α-cristobalite SiO₂(101) with a single-silanol density of 4.9 nm⁻², band of the Si-O stretch of OH bonded to Si (mixed with the motion of the slab's own bonds; the lower in wavenumber of 2 such; one mode per cell) at the reacting site before the step O-HfCl3* + H2O → O-HfCl2(OH)* + HCl (earlier: HfCl4 binds at O-H and loses Cl as HCl), A_cell = 1.6 nm²; rev-vdW-DF2; average bond length for the stretching mode 1.647 angstrom
Ir(111), with a quarter layer of O in fcc hollows (2×2), band of the antisymmetric Ru-C stretch of CH bonded to two C and Ru (mixed with the skeletal bend at Ru bonded to 10 C; skeletal bend at C bonded to three C and Ru; the higher in wavenumber of 2 such; one mode per cell) at the reacting site after the step Ru(EtCp)2 → C14H17Ru* + H* (Ru(EtCp)2 dissociates at a C-H bond of an ethyl's CH3), 1.0 nm² cell; r2SCAN+rVV10 (remark: the product may have lower forms); average bond length for the stretching mode 2.192 angstrom; Cartesian IFC between the bonded atoms in the bond direction 5.9 eV/Å²; proportion of the band due to the named motion 38 %
Ru(0001) surface with a (2×2) overlayer of O in hcp hollows at 0.25 ML coverage, band of the symmetric Ru-O stretch of O bonded to Mo and two Ru (one mode per cell) at the reacting site after the step MoO2Cl2 → MoO2Cl* + Cl*, A_cell = 1.0 nm²; rev-vdW-DF2 (remark: the product may have lower forms); average bond length for the stretching mode 2.118 angstrom
a-InGaZnO₄ (6.9 OH/nm²), band of the Si-H stretch of SiH3 bonded to O (the 3rd highest in wavenumber of 3 such; one mode per cell) at the reacting site before the step O-SiH3* + H2O → O-SiH2(OH)* + H2 (earlier: SiH3(NiPr2) binds at O-H and loses NiPr2 as HNiPr2), A_cell = 1.2 nm²; DFT-PBEsol (remark: one small patch, and a learned potential made the glass); average bond length for the stretching mode 1.517 angstrom
a-Si₃N₄ surface model with NH₂ and NH terminations (areal densities of 4.3 and 4.3 nm⁻², respectively), band of the antisymmetric N-H stretch of weakly hydrogen-bonded NH2 bonded to Si (one mode per cell) at the reacting site after the step N-H* + HfCl4 → N-HfCl3* + HCl, A_cell = 1.2 nm²; rev-vdW-DF2 (remark: one small patch, and a learned potential made the glass; the product may have lower forms); average bond length for the stretching mode 1.022 angstrom
otherwise H-covered Si(110), band of the Si-H stretch of SiH bonded to three Si (2 modes per cell) at the reacting site after the step Br* + H* → HBr(g) (at two bonded surface atoms (Ge-Br and Ge-H)), 1.3 nm² cell; r2SCAN+rVV10 (remark: the product may have lower forms); average bond length for the stretching mode 1.496 angstrom; Cartesian IFC between the bonded atoms in the bond direction 15.7 eV/Å²